When the initial uptake of methoxo(methyl)bis(methylcyclopentadienyl)hafnium with no inhibitor on (2×1)-reconstructed Si(100), half OH- and half H-terminated with one of each per dimer and every OH on the same side of the row, versus a-SiO2 with 4.1 OH nm⁻² (precursor at 10 Pa) is calculated with transition-state theory on r2SCAN+rVV10 (no better than guessing on published processes) (remark: this method missed its lab check on sticking probabilities; first steps on ideal surfaces, not a film's selectivity; one patch of a glass that a learned potential made; the reference surface relaxed to a lower form; the slab has a lower form; this approach missed its lab check on selectivity), the base-10 logarithm of the ratio of the uptake rate on hydroxylated Si to that on SiO2 at 150 °C is -2.3, the base-10 logarithm of the ratio of the uptake rate on hydroxylated Si to that on SiO2 at 250 °C is -2.7 and the base-10 logarithm of the ratio of the uptake rate on hydroxylated Si to that on SiO2 at 350 °C is -2.5.

We ran optB88-vdW//r2SCAN+rVV10 on the reaction C6H6O3P* + H* → C6H6 + HO3P* at a full inhibitor layer of phenylphosphonic acid (bound by PhPO3H2 + OH* → PC6H5O3* + H* + H2O; 3.3 per nm²) on a-HfO2 (6.7 OH/nm²) (1.19 nm² cell) (remark: r2SCAN+rVV10 missed its lab check on layers' densities and losses; one patch of a glass that a learned potential made; other bonds change too) and found that its reaction energy ΔE, products in the adsorbed state is 1.82 eV, its energy change of reaction, with the gaseous product released from the surface is 2.52 eV and its product desorption energy is 0.70 eV.

When the reaction Si3H8 → SiH(SiH3)2* + H* (with one of the surface's OH pulled off it and onto the Si in the product's settled form, so that the unit has no bond to the surface) on amorphous Al2O3 with 7.2 OH per nm² (1.11 nm² cell, gas at 10 Pa) is calculated with transition-state theory on rev-vdW-DF2//r2SCAN+rVV10 (remark: this method missed its lab check on sticking probabilities; a higher saddle may lie on the way; includes a surface proton's move; one patch of a glass that a learned potential made; the slab has a lower form; with estimated vibrations), the log10(k/s⁻¹) from the adsorbed state at 250 °C is -2.3.

When the reaction [C5H7O2]* + MoCp2H2 → H* + [C5H7O2]MoH(C5H5)2* (MoCp2H2 = bis(cyclopentadienyl)dihydridomolybdenum) at a full inhibitor layer of acetylacetone (enol) (bound by Hacac → C5H7O2* + ½ H2; 2.7 per nm²) on clean W(110) (1.48 nm² cell, gas at 10 Pa) is calculated with transition-state theory on r2SCAN+rVV10 (remark: not checked against measurements; from a constrained structure, not a true saddle; with estimated vibrations), the log10(k/s⁻¹) from the adsorbed state at 250 °C is -41.1.

We ran optB88-vdW//r2SCAN+rVV10 on the reaction Ru(tmm)(CO)3 → Ru(tmm)(CO)2* + CO* (Ru(tmm)(CO)3 = tricarbonyl(trimethylenemethane)ruthenium) at a full inhibitor layer of (tert-butyl)(dimethylamino)dimethylsilane (bound by SiMe2(tBu)(NMe2) → SiC8H20N* + ½ H2; 1.9 per nm²), less one molecule per cell, on bare Ru(0001) (1.57 nm² cell) (remark: not checked against measurements; an unconfirmed saddle) and found that its ΔE‡ relative to the separated reactants is -3.15 eV and its ETS(inhibited) − ETS(uninhibited), each at its best site is 0.00 eV.

When the reaction C6H6O3P* + H* → C6H6 + HO3P* at a full inhibitor layer of phenylphosphonic acid (bound by PhPO3H2 + OH* → PC6H6O3* + H2O; 3.4 per nm²) on amorphous SiO2 with 4.1 OH per nm² (1.45 nm² cell) is calculated with r2SCAN+rVV10 (remark: this method missed its lab check on layers' densities and losses; one patch of a glass that a learned potential made; other bonds change too; the slab has a lower form), the activation barrier is 3.27 eV, the largest step barrier relative to a minimum on the path is 3.33 eV, the reaction energy ΔE, products in the adsorbed state is 0.13 eV, the energy change of reaction, with the gaseous product released from the surface is 0.59 eV and the product desorption energy is 0.46 eV.

We ran r2SCAN+rVV10 on the reaction [C6H5N]H* + Y(MeCp)3 → [C6H5N]Y(MeCp)2* + MeCpH (Y(MeCp)3 = tris(methylcyclopentadienyl)yttrium) at a full inhibitor layer of aniline (bound by aniline → C6H6N* + ½ H2; 4.5 per nm²), less one molecule per cell, on clean TiN(100) (1.78 nm² cell) (remark: not checked against measurements; from a constrained structure, not a true saddle) and found that its ΔE‡ relative to the separated reactants is 2.93 eV and its activation barrier relative to the adsorbed state is 3.74 eV.

We ran RPBE//r2SCAN+rVV10 on the reaction Ru(C6H6)(chd) → C12H13Ru* + H* (by C-H scission, on the surface's metal atoms; Ru(C6H6)(chd) = (benzene)(1,3-cyclohexadiene)ruthenium) on clean distorted cubic-phase TaN(100) (1.54 nm² cell) (remark: r2SCAN+rVV10 missed its lab check on barriers; a higher saddle may lie on the way; a lower path may exist; a structure isn't fully relaxed; its electronic state is in doubt; the ideal slab's distortion is peculiar to this cell) and found that its ΔE‡ relative to the separated reactants is 1.06 eV.

We ran transition-state theory on rev-vdW-DF2//r2SCAN+rVV10 on the reaction HfCp(NMe2)3 → Hf(NMe2)3* + C5H5* (HfCp(NMe2)3 = (cyclopentadienyl)tris(dimethylamido)hafnium) on clean NiAl(110) (0.92 nm² cell, gas at 10 Pa) (remark: this method missed its lab check on sticking probabilities; a lower path may exist; crowded by its periodic images; with estimated vibrations) and found that its log10(k/s⁻¹) from the adsorbed state at 250 °C is -5.0.

When the reaction Ru(tmm)(CO)3 → Ru(tmm)(CO)2* + CO (Ru(tmm)(CO)3 = tricarbonyl(trimethylenemethane)ruthenium) at a full inhibitor layer of pyridine (bound by pyridine → C5H4N* + H*; 2.0 per nm²) on a-MoO3 with 4.1 OH/nm² (Mo native oxide model) (1.46 nm² cell, gas at 10 Pa) is calculated with transition-state theory on r2SCAN+rVV10 (remark: not checked against measurements; a structure isn't fully relaxed; its electronic state is in doubt; one patch of a glass that a learned potential made; with estimated vibrations), the Arrhenius activation energy of the surface reaction starting from the adsorbed state at 250 °C is 1.78 eV, the log10 of the pre-exponential factor for the reaction from the adsorbed state in s⁻¹ at 250 °C is 14.0 and the log10(k/s⁻¹) from the adsorbed state at 250 °C is -3.1.

We ran r2SCAN+rVV10 on the reaction Hf(NMe2)4 → C8H23HfN4* + H* (by C-H scission; Hf(NMe2)4 = tetrakis(dimethylamido)hafnium) at a full inhibitor layer of aniline (bound by aniline → aniline*; 1.3 per nm²), less one molecule per cell, on clean Ir(111) (1.59 nm² cell) and found that its dTS(C–H), reacting atoms is 1.45 angstrom, its dTS(H–Ir), reacting atoms is 1.63 angstrom and its dTS(C–Ir), reacting atoms is 2.29 angstrom.

We ran transition-state theory on ωB97M-V//r2SCAN+rVV10 on the reaction Ru(acac)2(CO)2 → Ru(acac)2(CO)* + CO (Ru(acac)2(CO)2 = bis(acetylacetonato)dicarbonylruthenium) on NH2/NH-terminated amorphous Si3N4 (4.3 NH2/nm², 4.3 NH/nm²) (2.33 nm² cell, gas at 10 Pa) (remark: r2SCAN+rVV10 missed its lab check on sticking probabilities; its edge-sharing tetrahedra may be unusually reactive; one patch of a glass that a learned potential made; the saddle may be that of another motion; the slab has a lower form; with estimated vibrations) and found that its log10 of the net rate per site in s⁻¹ at 150 °C, ignoring competing reactions is -10.2, its log10 of the net rate per site in s⁻¹ at 250 °C, ignoring competing reactions is -9.1, its log10 of the net rate per site in s⁻¹ at 350 °C, ignoring competing reactions is -8.4 and its log10 of the net rate per site in s⁻¹ at 450 °C, ignoring competing reactions is -7.9.